Computed values

Within r2SCAN shifted to the HSE06 gap, Ca$_{4}$Ru$_{2}$O$_{9}$ in #14 is found to have a n (λ = 589 nm, E at 16° to c) of 2.55, a real part of the refractive index at 589 nm with the electric field 17° off the a axis of 2.57 and a RI at 589 nm (along b) of 2.60. Br4F2K2W in C2/m was studied in r2SCAN+U+rVV10 shifted to the HSE06 gap, where its refractive index at 589 nm nearly normal to the bc plane equals 1.77, its n (λ = 589 nm, E at 11° to c) equals 1.99 and its RI at 589 nm (vibration direction 8° from b) equals 2.02.